Zn interstitial defect in hydrogenated amorphous silicon nitride with excess Si (SiN:H, 13 at.% H), charge 0, mean over cells' lowest sites
functional: r2SCAN
remark: the glass is a bond-switching model
total magnetization: 0 μ_B

aqueous conversion of [Y(C2H5O7P2)(OH)(H2O)6]⁻ (dodecahedral, singlet, ligand bound by 1 phosphoryl O, protonated at alcohol O and phosphoryl O) to [Y(C2H5O7P2)(OH)(H2O)4]⁻ (dodecahedral, singlet, ligand bound by 3 phosphoryl O, protonated at alcohol O and phosphoryl O), balanced by liquid water; ligand, in any protonation state: 1-hydroxyethane-1,1-diphosphonate
functional: LC-ωPBE-D3(BJ)/SMD//B3LYP-D4 with no outer waters
remark: not checked against measurements
change in standard Gibbs free energy at 25 °C: -24.5 kJ/mol

pair of neutral F and Ne atoms in vacuum, lowest electronic state found, relative to the separate atoms
functional: scalar-relativistic Hartree-Fock
remark: not checked against measurements
interatomic potential at 2.2 Å: 0.122 eV
interatomic potential at 2.4 Å: 0.048 eV

Zn single atom on defective free-standing 1H-WS₂ monolayer with one missing W atom
functional: r2SCAN+rVV10
remark: not checked against measurements; the atom falls into the opening, which then holds it; leaving the opening costs more
activation energy for penetration of the sheet from the site where it lands: 0.00 eV

an isolated pair of neutral Mg and Hf atoms, lowest electronic state found, classical scattering by the repulsive part of the potential, by centre-of-mass energy
functional: scalar-relativistic PBE0
remark: not checked against measurements
σ_m at 100 eV: 3.83 Å²
σ_m at 300 eV: 2.21 Å²
σ_m at 1000 eV: 1.12 Å²
σ_m at 3000 eV: 0.566 Å²

the reaction Mo((CH3)3CN)2(N(CH3)2)2* → Mo((CH3)3CN)2(N(CH3)2)* + N(CH3)2* on Mo(111)
functional: harmonic transition-state theory on RPBE//rev-vdW-DF2
log10 of the forward rate constant in s⁻¹ at 200 °C: 12.3
log10 of the forward rate constant in s⁻¹ at 300 °C: 12.4
log10 of the forward rate constant in s⁻¹ at 400 °C: 12.5
log10 of the reverse rate coefficient in s⁻¹ per surface site at 300 °C, for unit coverages of the reacting species: -11.8
log10 of the reactive sticking coefficient at 300 °C: -8.6

one In atom on free-standing monolayer 1H-WSe2 with one W vacancy
functional: r2SCAN+rVV10
remark: not checked against measurements; a trap on the path costs more to leave; from below, a trap on the path costs more to leave; leaving the opening costs more
through-layer migration barrier for an atom landing on the upper face, relative to its landing site: 0.19 eV
penetration barrier from below, relative to the landing site: 0.19 eV

alpha-quartz SiO2 (space group P3221), interstitial Ag, charge +2, spin 1/2, about C2 symmetry, nucleus: Ag with 6 O at 2.06 to 2.50 Å, part of the defect and with the most spin
functional: HSE06
atomic spin population (Voronoi partitioning): 0.546 electrons
s-orbital spin population in the atom's PAW sphere: 0.008 electrons
site-projected net spin of p character (PAW sphere): -0.004 electrons
d contribution to the site's PAW-sphere spin magnetisation: 0.527 electrons

non-crystalline In–Ga–Zn oxide with [In]:[Ga]:[Zn] = 1:1:4, O atom (neighbours Zn at 1.95 Å (which has 4 O), In at 2.11 Å (5 O), In at 2.18 Å (5 O), Zn at 2.21 Å (5 O); 2.82 Å from the defect) at an O vacancy (charge +2; the missing O was bonded to 1 In and 3 Zn; nearest metals Zn at 2.4 Å, Zn at 2.4 Å, Zn at 2.4 Å, In at 2.6 Å and Zn at 3.1 Å)
functional: r2SCAN ΔSCF
remark: not checked against measurements; a learned potential made the glass; includes a lasting rearrangement of the glass; without the cell's charged background, about 0.2 eV higher per unit of positive charge
O 1s BE shift vs. mean O BE of the defect-free film: 0.38 eV

pair of neutral La and Ir atoms in vacuum, lowest electronic state found, classical scattering by the repulsive part of the potential, Ir striking La at rest, by laboratory energy
functional: scalar-relativistic r2SCAN
remark: not checked against measurements
stopping cross section due to elastic nuclear collisions at 238 eV: 621 eV Å²
stopping cross section due to elastic nuclear collisions at 715 eV: 1290 eV Å²
stopping cross section due to elastic nuclear collisions at 2384 eV: 2590 eV Å²
stopping cross section due to elastic nuclear collisions at 7151 eV: 4410 eV Å²

nitrogen loss from adsorbed CH₃N (CH₃N* → CH₃* + N*) on the Hf/N-terminated HfN(100) slab
functional: r2SCAN+rVV10//rev-vdW-DF2
remark: the same calculation in rev-vdW-DF2 missed its lab check; the program warned about an electronic state
activation energy from the adsorbed reactant: 2.09 eV

Ru(0001), with a quarter layer of O in hcp hollows (2×2), Si atom (bonded to N and 3 C) of intact adsorbed SiMe3(NEt2), coverage 0.99 per nm²
functional: PBEsol ΔSCF on r2SCAN+rVV10 geometries
remark: its lab check passed, but had no case like this; the hole is probably overscreened in this small cell
silicon 2p3/2 electron binding energy below the Fermi level after calibration against a single experimental peak: 100.42 eV

an adlayer of atomic Ti on Al-terminated γ-TiAl(110), 1.37 nm² cell
functional: RPBE//rev-vdW-DF2
remark: not checked against measurements; lies above a mixture of thinner and denser layers in rev-vdW-DF2; the program warned about an electronic state
average formation energy per adsorbate at a coverage of 7.3 nm⁻², relative to bulk Ti: 0.25 eV
average formation energy per adsorbate at a coverage of 8.8 nm⁻², relative to bulk Ti: 0.23 eV

tetragonal P42/nmc HfO₂ with In substituting 6.25% of the cation sites and charge-compensating vacancies on 1.56% of the O sites, clamped to the polar phase's (111) plane at +2% biaxial strain, in its own lowest orientation, one quasi-random Hf30In2O63 cell
functional: PBEsol
remark: not checked against measurements; the tetragonal cell is distorted, and is tetragonal only on average
short lattice constant of the pseudocubic cell: 5.079 Å
intermediate pseudocubic lattice parameter: 5.103 Å
longest pseudocubic lattice constant: 5.214 Å

the (-111) twin boundary in β-Ga2O3
functional: r2SCAN
distance from the centre of the largest interstitial void to the nearest atomic nucleus: 2.13 Å

amorphous Al₂O₃ with 7.2 OH/nm², reaction Mo(cht)(CO)3 → Mo(cht)(CO)2* + CO (Mo(cht)(CO)3 = tricarbonyl(cycloheptatriene)molybdenum) at a full inhibitor layer of acetylacetone (enol) (bound by Hacac + OH* → C5H7O2* + H2O; 3.6 per nm²), less one molecule per cell,, 1.11 nm² cell
functional: ωB97M-V//r2SCAN+rVV10
remark: not checked against measurements; one patch of a glass that a learned potential made; the slab has a lower form
ΔE_r for forming the adsorbed products from the non-interacting reactants: 1.45 eV
reaction energy from the separated reactants to the separated products: 1.33 eV

chlorine adatom on germanium (111) whose top-layer atoms each carry one hydrogen atom, coverage 0.80 per nm², reacted: HCl (with H from the surface, unbound)
functional: HSE06-D3//r2SCAN+rVV10
remark: not checked against measurements; other products may be lower
reactive adsorption energy E_ads vs. gas-phase adsorbate (more negative = stronger binding): -1.65 eV

a-Si:H (10% H, H₁₂Si₁₀₈ cell), reaction Si-Si + HF → Si-F + H-Si of one molecule with one Si-Si bond, mean over 2 typical bonds
functional: r2SCAN+rVV10
remark: barely checked against measurements; a learned potential made the glass; probably about 0.2 eV too low, to judge by coupled cluster on molecules; many such bonds gave no path
reaction barrier measured from the molecule's most stable state beside the bond: 0.68 eV

gallium arsenide (GaAs), As monovacancy (VAs), charge +2, spin 1/2, about C3v symmetry
functional: r2SCAN on HSE06 geometries
remark: this charge is never the stable one
spin population summed over all As atoms: 0.22 electrons
spin population summed over all Ga atoms: 0.78 electrons

junction of two (0001)-oriented hexagonal close-packed ruthenium crystals separated by 6 atomic planes of (001)-oriented TiN in the sodium chloride structure, listed from the bottom up, matched at 16:11:16 surface cells, strained by up to 2.1%, each crystal's close-packed rows turned from the last one's by 4° then 4°
functional: r2SCAN
remark: an idealized interface; a lower structure may exist
interfacial interlayer distance at the upper TiN/Ru interface: 2.24 Å
d_min(N-Ru) between the TiN and the top Ru: 2.16 Å
d_min(Ti-Ru) between the TiN and the top Ru: 2.42 Å

Au3 cluster on H-terminated Si(111) (one H per top Si atom), lowest form found, including any reaction with the surface
functional: r2SCAN+rVV10
remark: this method missed its lab check; it reacts with the surface, and a lower structure may well be missing
E_b = [n E_adatom/slab − E_cluster/slab − (n − 1) E_slab]/n: 1.45 eV
formation energy per metal atom (reference: bulk metal): 1.20 eV
per-atom atomisation energy of the adsorbed cluster into gas-phase atoms, leaving the clean slab: 2.62 eV

non-crystalline In–Ga–Zn oxide with [In]:[Ga]:[Zn] = 10:1:1, O atom (bonded to 3 In and 1 Zn at 2.13 to 2.24 Å), defect-free, quenched sample 2
functional: HSE06 on r2SCAN geometries
remark: such values missed their lab check; a learned potential made the glass
NQCC C_Q for ¹⁷O: 1.51 MHz

Mg/Si co-substituted AlN in the layered hexagonal phase, kept flat, with cation-site fractions of 25% and 25%, respectively, stress-free, one quasi-random Al24Mg12Si12N48 cell
functional: LDA
remark: not checked against measurements
lattice parameter a: 3.294 Å
c lattice parameter: 4.119 Å

amorphous indium gallium zinc oxide (In:Ga:Zn = 1:1:2 in atomic ratio) with interstitial hydrogen, 162-atom sample no. 8
functional: r2SCAN
remark: a learned potential made the glass; not checked against measurements
average site energy over all O sites, referenced to the lowest-energy configuration found, q = +1: 0.71 eV
spread (standard deviation) of the site energies over all O sites, charge state +1: 0.33 eV